First-principles data

amorphous In-Ga-Zn oxide (In:Ga:Zn = 3:1:2), O atom (bonded to 1 In, 1 Ga and 1 Zn at 1.82 to 2.13 Å), defect-free, quenched sample 7 by r2SCAN with semicore states (remark: such values missed their lab check; a learned potential made the glass) → quadrupole coupling C_Q of ¹⁷O 5.44 MHz
amorphous InGaZnO4, O atom (bonded to 1 In and 3 Zn; 2.77 Å from the defect) at interstitial H (charge -1; as H on metal; nearest metals In at 1.9 Å, Zn at 2.1 Å, Ga at 2.1 Å, Zn at 2.3 Å and In at 3.1 Å) by LAK on r2SCAN geometries (remark: such values missed their lab check; a learned potential made the glass; usually not the lowest form at this charge) → quadrupole coupling C_Q of ¹⁷O 2.97 MHz
amorphous In-Ga-Zn oxide (In:Ga:Zn = 1:1:2), O atom (bonded to 1 In, 1 Ga and 1 Zn; 3.07 Å from the defect) at an O vacancy holding one H (charge +1; as H on metal; the missing O was bonded to 1 In and 2 Zn; nearest metals Zn at 1.8 Å, Zn at 1.9 Å, In at 2.8 Å, Zn at 2.8 Å and Zn at 3.3 Å) by HSE06 on r2SCAN geometries (remark: such values missed their lab check; a learned potential made the glass) → quadrupole coupling C_Q of ¹⁷O 4.65 MHz
amorphous ternary oxide containing indium and zinc in a mole ratio of 1 to 1, O atom (bonded to 3 In and 1 Zn at 1.95 to 2.28 Å), pristine structure from quench run 1 by LAK on r2SCAN geometries (remark: such values missed their lab check; a learned potential made the glass) → quadrupole coupling C_Q of ¹⁷O 1.90 MHz
non-crystalline In–Ga–Zn oxide with [In]:[Ga]:[Zn] = 1:2:1, O atom (bonded to 3 In and 1 Ga; 3.86 Å from the defect) at interstitial H (charge -1; as a hydroxyl; nearest metals Zn at 2.3 Å, Zn at 2.4 Å, Ga at 2.5 Å, In at 2.7 Å and In at 3.0 Å) by LAK on r2SCAN geometries (remark: such values missed their lab check; a learned potential made the glass; metals trap two of the electrons, and in HSE06 such forms are almost never as stable as charge +1) → quadrupole coupling C_Q of ¹⁷O 2.13 MHz
non-crystalline In–Ga–Zn oxide with [In]:[Ga]:[Zn] = 2:1:1, O atom (bonded to 2 In and 2 Zn; 3.46 Å from the defect) at an O vacancy (charge 0; the missing O was bonded to 4 In; nearest metals In at 1.9 Å, In at 2.2 Å, In at 2.6 Å, In at 2.7 Å and Zn at 3.2 Å) by LAK on r2SCAN geometries (remark: such values missed their lab check; a learned potential made the glass) → quadrupole coupling C_Q of ¹⁷O 1.99 MHz
non-crystalline In–Ga–Zn oxide with [In]:[Ga]:[Zn] = 2:1:3, O atom (bonded to 2 In and 1 Ga at 1.85 to 2.34 Å), pristine structure from quench run 1 by DFT-r2SCAN (remark: such values missed their lab check; a learned potential made the glass) → quadrupole coupling C_Q of ¹⁷O -5.09 MHz, field-gradient asymmetry η 0.75
amorphous ternary oxide containing indium and gallium in a mole ratio of 1 to 5, O atom (bonded to 3 Ga; 3.28 Å from the defect) at an O vacancy holding two H (charge 0; as two H on metals; the missing O was bonded to 3 Ga; nearest metals Ga at 2.0 Å, Ga at 2.0 Å, Ga at 2.5 Å, Ga at 3.2 Å and Ga at 3.6 Å) by LAK on r2SCAN geometries (remark: such values missed their lab check; a learned potential made the glass) → quadrupole coupling C_Q of ¹⁷O 4.14 MHz